First-principles data

Within r²SCAN, a Ga atom (bonded to 4 O; 3.53 Å from the defect) at an O vacancy (charge 0; the missing O was bonded to 3 In and 1 Ga; nearest metals In at 1.7 Å, In at 2.3 Å, Ga at 2.5 Å, Ga at 2.8 Å and In at 2.8 Å) in amorphous oxide with a metal composition of In:Ga:Zn = 2:3:1 (remark: such values missed their lab check; a learned potential made the glass) is found to have a NQCC C_Q for Ga-71 of 16.2 MHz and an EFG asymmetry parameter η of 0.40.
A Ga atom (bonded to 4 O at 1.78 to 1.97 Å) in amorphous In-Ga oxide (In:Ga = 1:2) (defect-free, quenched sample 8) was studied in r²SCAN (remark: such values missed their lab check; a learned potential made the glass), where its NQCC C_Q for Ga-71 equals -29.2 MHz and its EFG asymmetry parameter η equals 0.11.
A Ga atom (bonded to 5 O; 3.59 Å from the defect) at an O vacancy (charge 0; the missing O was bonded to 2 Ga; nearest metals Ga at 1.4 Å, Ga at 1.6 Å, Ga at 2.7 Å, Ga at 3.6 Å and Ga at 3.6 Å) in am-Ga2O3 was studied in HSE06 on r2SCAN geometries (remark: such values missed their lab check; a learned potential made the glass; the sign means little, as η is near 1), where its NQCC C_Q for Ga-71 equals -16.5 MHz.
A Ga atom (bonded to 4 O at 1.84 to 1.90 Å) in amorphous Ga-Zn oxide (Ga:Zn = 5:1) (defect-free, quenched sample 5) was studied in r²SCAN (remark: such values missed their lab check; a learned potential made the glass), where its NQCC C_Q for Ga-71 equals 20.7 MHz and its EFG asymmetry parameter η equals 0.34.
A Ga atom (bonded to 4 O at 1.82 to 1.95 Å) in amorphous oxide with a metal composition of In:Ga:Zn = 1:4:1 (defect-free, quenched sample 7) was studied in r²SCAN (remark: such values missed their lab check; a learned potential made the glass), where its NQCC C_Q for Ga-71 equals -17.0 MHz and its EFG asymmetry parameter η equals 0.38.
Within r²SCAN, a Ga atom (bonded to 6 O at 1.90 to 2.30 Å) in amorphous oxide of Ga and Zn in the atomic ratio 1:2 (defect-free, quenched sample 5) (remark: such values missed their lab check; a learned potential made the glass) is found to have a NQCC C_Q for Ga-71 of -16.8 MHz and an EFG asymmetry parameter η of 0.35.
Within r²SCAN, a Ga atom (bonded to 4 O; 3.57 Å from the defect) at an O vacancy holding one H (charge +1; as H on metal; the missing O was bonded to 2 Ga and 1 Zn; nearest metals Ga at 1.8 Å, Ga at 1.8 Å, Zn at 2.6 Å, Zn at 3.2 Å and Ga at 3.4 Å) in amorphous In-Ga-Zn oxide (In:Ga:Zn = 1:3:6) (remark: such values missed their lab check; a learned potential made the glass) is found to have a NQCC C_Q for Ga-71 of 18.2 MHz and an EFG asymmetry parameter η of 0.53.
A Ga atom (bonded to 4 O; 4.00 Å from the defect) at interstitial H (charge -1; as H on metal; nearest metals In at 1.7 Å, In at 2.7 Å, In at 2.9 Å, In at 3.3 Å and In at 3.4 Å) in amorphous In-Ga oxide (In:Ga = 2:1) was studied in LAK on r2SCAN geometries (remark: such values missed their lab check; a learned potential made the glass; usually not the lowest form at this charge; includes a lasting rearrangement of the glass), where its NQCC C_Q for Ga-71 equals 26.0 MHz.
A Ga atom (with a share of the trapped electrons; neighbours O at 1.85, 1.92 and 1.94 Å; nearest metal Ga at 2.47 Å; 3.11 Å from the defect) at interstitial H (charge -1; as a hydroxyl; nearest metals Ga at 2.6 Å, In at 2.7 Å, Ga at 2.8 Å, Ga at 3.1 Å and Ga at 3.2 Å) in amorphous oxide of In and Ga in the atomic ratio 1:5 was studied in r²SCAN (remark: such values missed their lab check; a learned potential made the glass; metals trap two of the electrons, and in HSE06 such forms are almost never as stable as charge +1; includes a lasting rearrangement of the glass), where its NQCC C_Q for Ga-71 equals -27.0 MHz and its EFG asymmetry parameter η equals 0.37.
A Ga atom (bonded to 5 O; 3.02 Å from the defect) at an O vacancy with one H 4.1 Å away (charge -1; as H on metal; the missing O was bonded to 3 In and 1 Ga; the metals nearest to the vacant site are In at 1.6 Å, In at 1.7 Å, In at 2.5 Å, In at 3.3 Å and In at 3.4 Å) in amorphous oxide with a metal composition of In:Ga:Zn = 4:1:1 was studied in r²SCAN (remark: such values missed their lab check; a learned potential made the glass; it may ionize in a larger cell; metals trap two of the electrons, and in HSE06 such forms are almost never as stable as charge +1; the sign means little, as η is near 1), where its NQCC C_Q for Ga-71 equals 5.8 MHz and its EFG asymmetry parameter η equals 0.93.
Within HSE06 on r2SCAN geometries, a Ga atom (bonded to 4 O; 3.35 Å from the defect) at interstitial H (charge +1; as a hydroxyl; nearest metals Zn at 2.3 Å, Ga at 2.6 Å, Ga at 2.6 Å, Zn at 2.6 Å and Zn at 2.7 Å) in amorphous oxide of Ga and Zn in the atomic ratio 1:1 (remark: such values missed their lab check; a learned potential made the glass) is found to have a NQCC C_Q for Ga-71 of 13.1 MHz.
Within r²SCAN, a Ga atom (bonded to 4 O at 1.81 to 1.93 Å) in amorphous oxide with a metal composition of In:Ga:Zn = 1:2:1 (defect-free, quenched sample 7) (remark: such values missed their lab check; a learned potential made the glass) is found to have a NQCC C_Q for Ga-71 of 19.0 MHz and an EFG asymmetry parameter η of 0.46.